Calculated properties

## ordered Ga0.6Al0.4P0.2As0.8 [Cm], (0 1 0) slab, 6.0 Å thick film
HSE06 results
theoretical lowest direct bandgap: 1.161 eV

## Ti4CoCu3 [P4mm]
SG4 results
average DOS within approximately ±0.4 eV of the Fermi level: 0.925 states/eV per atom

## CoAl3 [P63/mmc], (0001) slab, 15.0 Å thick film
r2SCAN results
work function: 3.6 eV

## Ca4RhAg3 [R-3m], neutral Ca interstitial, 32-atom cell
r2SCAN results
average DOS within approximately ±0.4 eV of the Fermi level: 0.501 states/eV per atom

## Ba5Zn4Ga [P4/mmm], (1 1 0) slab, 5.6 Å thick film
HSE06 results
work function: 2.4 eV

## MgPb4S4Se [C2/m], (1 0 0) slab, 11.8 Å thick film
HSE06 results
electron affinity: 2.9 eV

## CoCu3Al5 [I-4m2], (1 0 0) slab, 8.0 Å thick film
HSE06 results
theoretical band gap: 0.0 eV

## Sr2SnO4 [Cmce], (110) surface, 13.0 Å film
TASK results
electron affinity: 1.2 eV

## LaBrI2 [Cmcm], two-dimensional crystal, 2-layer stack
LDA results
electron affinity: 4.1 eV

## GaS2 [P-1], sheet, 3 layers
HSE06+D3 results
average nearest-neighbor distance: 2.206 angstrom
height difference Δz between the highest and lowest atoms: 13.08 angstrom
mean interlayer d-spacing: 5.174 angstrom

## Pt5AgZn6 [Cmmm], (010) surface, 6.0 Å film
r²SCAN+SOC results
remark: doubtful: it includes the strain energy of another functional's geometry
surface energy per unit area: 1.6 J/m²

## Ta5WTiC7 [R3m]
PBEsol results
incompressibility: 337 GPa